Simulation summary

According to r2SCAN, Ta11Ga4 (No. 10) has a shear modulus of 94 GPa and a Young's modulus of 241 GPa.
According to r2SCAN, FeCo2Al4 (No. 139) has a bulk modulus of 133 GPa.
According to r2SCAN, a carbon interstitial (C_i) in TiW7 (No. 229) has a binding energy of one added C atom of -0.88 eV, a volume that one added C atom takes up of 7.9 Å³ and a change of the cell's net moment with one C atom added of 0.00 μB.
At the r2SCAN level, Mn6Fe7 (No. 166) shows a volume of 12.8 Å³/atom.